DFT results

r2SCAN+D4 gives BaSr3Sb2O (space group I4mm, tetragonal) a directional harmonic mean hole mass ⟨1/m_h*⟩⁻¹ of 0.293 m0.
r2SCAN+SOC gives RbLiSnF6 (space group P312, trigonal) (remark: doubtful) a directional harmonic mean hole mass ⟨1/m_h*⟩⁻¹ of 8.281 m0.